Calculated properties

## chalcopyrite magnesium silicon diphosphide, substitutional Sb on the Mg site (SbMg), 1 in 16
r²SCAN50 results
remark: doubtful: the k-mesh, or the interpolation on it, may be too coarse
calculated largest gap near EF: 2.016 eV
calculated occupied-unoccupied gap: 2.016 eV
measured: undoped MgSiP2 (chalcopyrite, I-42d): band gap = 2.03 eV (298 K, pseudodirect, E perpendicular to c, photoconductivity)

## MoCu₂Br₆, isolated sheet
HSE06 hybrid DFT results
calculated largest gap near EF: 0.713 eV
calculated occupied-unoccupied gap: 0.615 eV
largest local spin magnetic moment μ_spin: 1.689 Bohr magnetons